With r²SCAN+U, we obtain for K₄UNb₃O₁₂ (Im3̄m) a convex hull distance ΔE_hull of 33 meV atom⁻¹ and a calculated density of 5.30 g/cm³.